First-principles data

| formula | case | method | nearest-neighbour Ni–O distance, charge state +4 [Å] | nearest-neighbour Ni–O distance, charge state +3 [Å] | nearest-neighbour Ni–O distance, charge state +2 [Å] | nearest-neighbour Ni–O distance, charge state +1 [Å] | nearest-neighbour Ni–O distance, charge state 0 [Å] | nearest-neighbour Ni–O distance, charge state -1 [Å] |
|---|---|---|---|---|---|---|---|---|
| C-type yttria | Ni interstitial (Ni_i) | DD-RSH-CAM | 2.00 | 1.81 | 2.14 | 1.91 | 1.81 | 1.85 |